Computed values

Q: What does r²SCAN give for the Pu3Ga (111) surface in Pm-3m (t_film = 10.3 Å) (remark: not the ground state)?
A: The DOS within ~0.2 eV of EF is 1.092 states/eV per atom, the spin polarization P close to the Fermi level is 67.64 % and the largest local spin magnetic moment μ_spin is 5.689 μ_B.

Q: What does LDA give for AuGa2 in Fm-3m?
A: The DOS within ~0.2 eV of EF is 0.315 states/eV per atom and the avg. Fermi velocity vF is 11.18 10⁵ m/s.

Task: estimate the HSE06 result for the Sc3Au2Cu (101) surface in P4/mmm (t_film = 6.3 Å).
Answer: DOS within ~0.2 eV of EF 0.468 states/eV per atom

Task: estimate the PBEsol result for the Nb2RhCo2 (100) surface in P4/mbm (t_film = 10.1 Å).
Answer: DOS within ~0.2 eV of EF 0.995 states/eV per atom

Task: estimate the HSEsol result for the Mo2IrNiGe2 (001) surface in P-4m2 (t_film = 18.9 Å).
Answer: DOS within ~0.2 eV of EF 0.376 states/eV per atom, spin polarization P close to the Fermi level 13.11 % and largest local spin magnetic moment μ_spin 1.069 μ_B

Q: What does r²SCAN give for the (11-20) surface of Ti3AgS6 in R-3 (5.8 Å film)?
A: The DOS within ~0.2 eV of EF is 0.843 states/eV per atom.

Task: estimate the LDA result for the (100) surface of Ag7Cu2 in C2/m (13.0 Å film).
Answer: DOS within ~0.2 eV of EF 0.296 states/eV per atom

Q: What does LDA give for the (101) surface of Ti3Cu2 in I4/mmm (12.0 Å film)?
A: The DOS within ~0.2 eV of EF is 1.228 states/eV per atom.